First-principles data

Formula, System, Functional, Remark, Thermochemical threshold at 0 K [eV]
the gas-phase dissociative ionization e⁻ + IrCp(CO)(NCMe) → IrCp(CO) + MeCN⁺ + 2 e⁻, NCMe: acetonitrile, PBE0-D3(BJ)//ωB97X-D3(BJ), not checked against measurements; a ground state's spin is unsure, 13.52
the gas-phase dissociative electron attachment e⁻ + ReO2F3 → ReOF3 + O⁻, -, PBE0-D3(BJ)//ωB97X-D3(BJ), not checked against measurements, 4.21
the gas-phase dissociative ionization e⁻ + SeO3 → SeO2 + O⁺ + 2 e⁻, -, CCSD(T)//ωB97X-D3(BJ), not checked against measurements, 15.56
electron-impact ion-pair formation from gas-phase BiF4 giving BiF3⁺ and F⁻, -, B2GP-PLYP-D3(BJ)//ωB97X-D3(BJ), not checked against measurements, 10.04
gas-phase dissociative electron attachment e⁻ + GaH2(OiPr) → GaH2 + OiPr⁻, -, PBE0-D3(BJ)//ωB97X-D3(BJ), not checked against measurements, 2.26
neutral loss of OH on electron ionization of gaseous Re(OH)3 (products: Re(OH)2⁺ + OH + 2 e⁻), -, CCSD(T)//ωB97X-D3(BJ), "not checked against measurements; includes a large, rough spin-orbit shift; a ground state's spin is unsure", 11.64
dissociative ionization of gas-phase SnH3(OH) by electron impact to give SnH2(OH)⁺ + H + 2e⁻, -, B2GP-PLYP-D3(BJ)//ωB97X-D3(BJ), not checked against measurements, 10.51
gas-phase electron-impact dissociative ionization HOF + e⁻ → H⁺ + OF + 2e⁻, -, CCSD(T)//ωB97X-D3(BJ), not checked against measurements, 17.82
electron-impact ion-pair formation from gas-phase ZrF(OH) yielding ZrF⁺ and OH⁻, -, ωB97M-V//ωB97X-D3(BJ), not checked against measurements; a ground state's spin is unsure, 10.46
gas-phase dissociative ionization e⁻ + CH2=CMeCOOMe → CH3C(CH2)CO2⁺ (as loosely held pieces) + CH3 + 2 e⁻, parent molecule: methyl methacrylate, r2SCAN-D4//ωB97X-D3(BJ), -, 12.24
gas-phase dissociative ionization e⁻ + AuCl(CNMe) → AuCl + CNMe⁺ + 2 e⁻, CNMe: methyl isocyanide, PBE0-D3(BJ)//ωB97X-D3(BJ), not checked against measurements, 14.13
gas-phase dissociative electron attachment e⁻ + MgCl(NHMe) → Mg(NHMe)⁻ + Cl, -, CCSD(T)//ωB97X-D3(BJ), not checked against measurements, 3.73
gas-phase dissociative electron attachment e⁻ + TiCp(NH2) → TiCp + NH2⁻, -, ωB97M-V//ωB97X-D3(BJ), not checked against measurements; a ground state's spin is unsure, 3.60
the gas-phase ion-pair formation e⁻ + Ta(NtBu)(NMe2)2 → Ta(NMe2)2⁺ + NtBu⁻ + e⁻, -, B2GP-PLYP-D3(BJ)//ωB97X-D3(BJ), not checked against measurements; a ground state's spin is unsure, 11.63
gas-phase dissociative electron attachment e⁻ + Mo(NtBu)Cl2 → Mo(NtBu)Cl⁻ + Cl, -, ωB97M-V//ωB97X-D3(BJ), not checked against measurements, 2.86
Rh⁺ production in the gas phase through e⁻ + RhO → Rh⁺ + O + 2e⁻, -, B2GP-PLYP-D3(BJ)//ωB97X-D3(BJ), not checked against measurements; an atom's spin-orbit lowering may be too small, 11.66
the gas-phase dissociative electron attachment e⁻ + ZrH3Cl → ZrH2Cl⁻ + H, -, PBE0-D3(BJ)//ωB97X-D3(BJ), not checked against measurements; a ground state's spin is unsure, 1.81
gas-phase electron-impact dissociative ionization AlH3(PH3) + e⁻ → H⁺ + AlH2(PH3) + 2e⁻, -, r2SCAN-D4//ωB97X-D3(BJ), not checked against measurements, 16.97
electron-impact ion-pair formation from gas-phase SbHBr2 giving SbBr2⁺ and H⁻, -, CCSD(T)//ωB97X-D3(BJ), not checked against measurements, 9.93
gas-phase electron-impact dissociative ionization MoI4 + e⁻ → I⁺ + MoI3 + 2e⁻, -, r2SCAN-D4//ωB97X-D3(BJ), "not checked against measurements; includes a large, rough spin-orbit shift", 12.86
the gas-phase dissociative electron attachment e⁻ + WOBr3 → WOBr2 + Br⁻, -, B2GP-PLYP-D3(BJ)//ωB97X-D3(BJ), not checked against measurements; a ground state's spin is unsure, 0.14
gas-phase ion-pair formation e⁻ + TaCl5(SMe2) → TaCl4(SMe2)⁺ + Cl⁻ + e⁻, -, PBE0-D3(BJ)//ωB97X-D3(BJ), not checked against measurements, 6.66
the gas-phase dissociative ionization e⁻ + ZrCp(NH2)2 → Zr(NH2)2⁺ + Cp + 2 e⁻, -, r2SCAN-D4//ωB97X-D3(BJ), not checked against measurements, 10.34
gas-phase DEA reaction GeCl3(O2CH) + e⁻ → GeCl2(O2CH) + Cl⁻, -, r2SCAN-D4//ωB97X-D3(BJ), not checked against measurements, 0.10
gas-phase dissociative ionization e⁻ + Ir(Me-amd)(C2H4)2 → Ir(C2H4)2 + Me-amd⁺ (rearranged) + 2 e⁻, "Me-amd: N,N'-dimethylacetamidinato", ωB97M-V//ωB97X-D3(BJ), not checked against measurements, 11.59
the gas-phase ion-pair formation e⁻ + Al(NH2)3 → Al(NH2)2⁺ + NH2⁻ + e⁻, -, PBE0-D3(BJ)//ωB97X-D3(BJ), not checked against measurements, 10.55
gas-phase dissociative ionization e⁻ + Co(allyl)(CO) → Co(allyl) + CO⁺ + 2 e⁻, -, B2GP-PLYP-D3(BJ)//ωB97X-D3(BJ), not checked against measurements, 16.12
the gas-phase dissociative ionization e⁻ + HCO → CH + O⁺ + 2 e⁻, -, r2SCAN-D4//ωB97X-D3(BJ), not checked against measurements, 22.21
the gas-phase dissociative ionization e⁻ + Ru(CO)3(py) → Ru(CO)2(py) + CO⁺ + 2 e⁻, py: pyridine, PBE0-D3(BJ)//ωB97X-D3(BJ), not checked against measurements, 15.80
gas-phase DEA reaction AlOF2 + e⁻ → AlOF + F⁻, -, B2GP-PLYP-D3(BJ)//ωB97X-D3(BJ), not checked against measurements, 1.50
the gas-phase ion-pair formation e⁻ + InMe2(OSiMe3) → InMe2⁺ + OSiMe3⁻ + e⁻, -, ωB97M-V//ωB97X-D3(BJ), not checked against measurements, 7.14
the gas-phase dissociative electron attachment e⁻ + Rh(Me-amd)(CO) → Rh(CO) + Me-amd⁻, "Me-amd: N,N'-dimethylacetamidinato", B2GP-PLYP-D3(BJ)//ωB97X-D3(BJ), not checked against measurements, 1.60